DFT results

Formula; Symmetry; Method; Remark; Result
ZnRuPtZr; #216; PBEsol; -; "elastic stiffness c44 94.39 GPa; Poisson's ratio νH in the Hill approximation 0.346; polycrystalline longitudinal sound velocity 4.918 km/s; polycrystalline transverse sound velocity 2.384 km/s; Debye temperature ΘD from the average sound velocity 320.2 K"
Ti3Ta4; #191; SevenNet-l3i5 (machine-learned potential); -; "elastic stiffness c44 37.22 GPa; Poisson's ratio νH in the Hill approximation 0.410; polycrystalline longitudinal sound velocity 4.289 km/s; polycrystalline transverse sound velocity 1.673 km/s; Debye temperature ΘD from the average sound velocity 216.4 K"
Ta2CSn; #166; PBEsol; -; "elastic stiffness c44 -5.00 GPa; isotropically averaged Drude plasma energy 6.000 eV; ab-plane unscreened plasma frequency 6.030 eV; bare c-axis plasma frequency ωp,c 5.939 eV; orientation-averaged ρλ product 8.978 10⁻¹⁶ Ω m²; ρλ figure of merit for basal-plane transport 9.305 10⁻¹⁶ Ω m²"
GaYF6; #148; PET-MAD-S 1.6 (machine-learned potential); -; "elastic stiffness c44 40.65 GPa; Poisson's ratio νH in the Hill approximation -0.003; polycrystalline longitudinal sound velocity 3.467 km/s; polycrystalline transverse sound velocity 2.455 km/s; Debye temperature ΘD from the average sound velocity 324.4 K"
ZnCuAuTa; #216; HSE06; -; "elastic stiffness c44 73.68 GPa; Poisson's ratio νH in the Hill approximation 0.408"
HfSr2Se4; #139; PBEsol; -; "elastic stiffness c44 14.96 GPa; Poisson's ratio νH in the Hill approximation 0.317; polycrystalline longitudinal sound velocity 3.931 km/s; polycrystalline transverse sound velocity 2.034 km/s; Debye temperature ΘD from the average sound velocity 221.6 K"
BeS; #136; PET-OMAD-S (machine-learned potential); -; "elastic stiffness c44 52.48 GPa; Poisson's ratio νH in the Hill approximation 0.276; polycrystalline longitudinal sound velocity 7.901 km/s; polycrystalline transverse sound velocity 4.392 km/s; Debye temperature ΘD from the average sound velocity 592.6 K"
La2CoSi; R3m; PBEsol; -; elastic stiffness c44 3.52 GPa
Al3Cu4W; #139; SevenNet-l3i5 (machine-learned potential); -; "elastic stiffness c44 75.99 GPa; Poisson's ratio νH in the Hill approximation 0.361; polycrystalline longitudinal sound velocity 5.178 km/s; polycrystalline transverse sound velocity 2.413 km/s; Debye temperature ΘD from the average sound velocity 340.9 K"
SnZnF6; #149; PET-MAD-S 1.6 (machine-learned potential); -; "elastic stiffness c44 42.70 GPa; Poisson's ratio νH in the Hill approximation 0.253; polycrystalline longitudinal sound velocity 4.466 km/s; polycrystalline transverse sound velocity 2.570 km/s; Debye temperature ΘD from the average sound velocity 364.5 K"
MgRb2SiS4; #121; PET-OMAD-S (machine-learned potential); -; "elastic stiffness c44 11.05 GPa; Poisson's ratio νH in the Hill approximation 0.269; polycrystalline longitudinal sound velocity 4.025 km/s; polycrystalline transverse sound velocity 2.262 km/s; Debye temperature ΘD from the average sound velocity 257.3 K"
GaNiAuBa; #160; MACE-MPA-0 (machine-learned potential); -; "elastic stiffness c44 6.89 GPa; Poisson's ratio νH in the Hill approximation 0.408; polycrystalline longitudinal sound velocity 2.884 km/s; polycrystalline transverse sound velocity 1.136 km/s; Debye temperature ΘD from the average sound velocity 131.7 K"
CuAg5; #123; EAM (force field); -; "elastic stiffness c44 49.90 GPa; Poisson's ratio νH in the Hill approximation 0.364; polycrystalline longitudinal sound velocity 3.886 km/s; polycrystalline transverse sound velocity 1.796 km/s; Debye temperature ΘD from the average sound velocity 237.2 K"
BiIr2Hf2Sb; #115; PET-OMAD-S (machine-learned potential); -; "elastic stiffness c44 55.82 GPa; Poisson's ratio νH in the Hill approximation 0.342; polycrystalline longitudinal sound velocity 4.005 km/s; polycrystalline transverse sound velocity 1.961 km/s; Debye temperature ΘD from the average sound velocity 237.4 K"
Sr2MgBN3; P4/mmm; PET-OMAD-S (machine-learned potential); -; "elastic stiffness c44 20.41 GPa; Poisson's ratio νH in the Hill approximation 0.326; polycrystalline longitudinal sound velocity 5.603 km/s; polycrystalline transverse sound velocity 2.847 km/s; Debye temperature ΘD from the average sound velocity 381.1 K"
Al2MoW5; #115; EAM (force field); -; "elastic stiffness c44 96.92 GPa; Poisson's ratio νH in the Hill approximation 0.317; polycrystalline longitudinal sound velocity 5.790 km/s; polycrystalline transverse sound velocity 2.999 km/s; Debye temperature ΘD from the average sound velocity 390.7 K"
InYCO; #166; MACE-MPA-0 (machine-learned potential); -; "elastic stiffness c44 39.81 GPa; Poisson's ratio νH in the Hill approximation 0.309; polycrystalline longitudinal sound velocity 5.778 km/s; polycrystalline transverse sound velocity 3.036 km/s; Debye temperature ΘD from the average sound velocity 398.2 K"
CuIrW2; #139; MACE-MPA-0 (machine-learned potential); -; "elastic stiffness c44 150.5 GPa; Poisson's ratio νH in the Hill approximation 0.353"
Ba2SrO3; P-3m1; PET-OMAD-S (machine-learned potential); -; "elastic stiffness c44 45.46 GPa; Poisson's ratio νH in the Hill approximation 0.270; polycrystalline longitudinal sound velocity 4.729 km/s; polycrystalline transverse sound velocity 2.657 km/s; Debye temperature ΘD from the average sound velocity 327.1 K"
CdBe3Se2Te2; #160; PET-MAD-S 1.6 (machine-learned potential); -; "elastic stiffness c44 27.51 GPa; Poisson's ratio νH in the Hill approximation 0.259; polycrystalline longitudinal sound velocity 4.415 km/s; polycrystalline transverse sound velocity 2.519 km/s; Debye temperature ΘD from the average sound velocity 294.5 K"
Mg3PtAl3Ge2; P-62m; PET-OMAD-S (machine-learned potential); -; "elastic stiffness c44 46.61 GPa; Poisson's ratio νH in the Hill approximation 0.278; polycrystalline longitudinal sound velocity 5.151 km/s; polycrystalline transverse sound velocity 2.858 km/s; Debye temperature ΘD from the average sound velocity 365.5 K"
GaIn2AsSb2; #115; PBEsol; -; "elastic stiffness c44 31.52 GPa; Poisson's ratio νH in the Hill approximation 0.287; Vickers hardness HV from an empirical formula 3.686 GPa; polycrystalline longitudinal sound velocity 3.814 km/s; polycrystalline transverse sound velocity 2.083 km/s; Debye temperature ΘD from the average sound velocity 221.6 K"
ZrHgF6; #148; PBEsol; doubtful: the cell is unstable against strain in DFT; "elastic stiffness c44 11.00 GPa; Poisson's ratio νH in the Hill approximation 0.037; polycrystalline longitudinal sound velocity 1.835 km/s; polycrystalline transverse sound velocity 1.272 km/s; Debye temperature ΘD from the average sound velocity 154.9 K"
Zn5S2Te3; #119; Stillinger-Weber (force field); -; "elastic stiffness c44 22.86 GPa; Poisson's ratio νH in the Hill approximation 0.352; polycrystalline longitudinal sound velocity 4.636 km/s; polycrystalline transverse sound velocity 2.218 km/s; Debye temperature ΘD from the average sound velocity 254.5 K"